According to DFT (r2SCAN), Co2 Pd1 Y6 [Immm, #71] has an electrons per atom (filled shells, Y 4d) of 2.1, a band centre from the Fermi level (filled shells, Y 4d) of -1.49 eV, an electrons per atom (filled shells, Co 3d) of 7.9, a band centre from the Fermi level (filled shells, Co 3d) of -1.80 eV, an electrons per atom (filled shells, Pd 4d) of 9.3 and a band centre from the Fermi level (filled shells, Pd 4d) of -3.27 eV.
At the DFT (r2SCAN) level, NaSb(CO3)(SO4) [P21] shows an electrons per atom (filled shells, Sb 5s) of 1.7, a band centre from the valence band top (filled shells, Sb 5s) of -5.97 eV, an electrons per atom (filled shells, Sb 5p) of 1.5, a band centre from the valence band top (filled shells, Sb 5p) of -3.95 eV, an electrons per atom (filled shells, C 2p) of 1.4 and a band centre from the valence band top (filled shells, C 2p) of -5.56 eV.